Task: estimate the LDA result for a phosphorus-on-oxygen substitution in rock-salt SrO (substituted fraction x = 1/16).
Answer: unit-cell parameter a 5.131 Å, ⟨dNN⟩ (dopant site, 6-fold coordination) 2.749 Å and relative change in mean atomic volume 4.325 %

Q: What does PBEsol give for a zirconium-on-niobium substitution in Cr3Si-type PtNb3 (substituted fraction x = 1/24)?
A: The unit-cell parameter a is 5.139 Å, the ⟨dNN⟩ (dopant site, 14-fold coordination) is 3.008 Å and the relative change in mean atomic volume is 0.654 %.

Q: What does LAK give for the monoclinic AgP2(001) surface [P2_1/c] (14.2-Å-thick slab)?
A: The ionisation energy is 5.4 eV.

Task: estimate the r2SCAN result for monoclinic ZrHfBa2S6 [P2_1/c].
Answer: density ρ 4.926 g/cm³, mean nearest-neighbor separation 2.654 Å, unit-cell parameter a 7.020 Å, unit cell dimension b 7.086 Å, unit cell dimension c 12.20 Å and conventional unit-cell parameter β 125.1 degrees

Task: estimate the PBE result for the monoclinic Ga2AlIn3P3As3(010) surface [Cm] (18.3-Å-thick slab) (remark: doubtful: it includes the strain energy of another functional's geometry).
Answer: surface energy σ 0.4 J/m2

Task: estimate the PBE result for a sheet of Tl4HF3.
Answer: ΔEf -1.2 eV/atom

Q: What does PBEsol give for the (110) surface of BNbO4 [I41/amd] (4.4 Å film)?
A: The EA is 5.5 eV.

Q: What does PBE give for tetragonal Li4SeS [P4/mmm]?
A: The max. Γ phonon freq. (computed cell) is 482.9 cm⁻¹ and the ΔE_mix vs. Fm-3m Li2S and Fm-3m Li2Se is 6.757 meV/atom.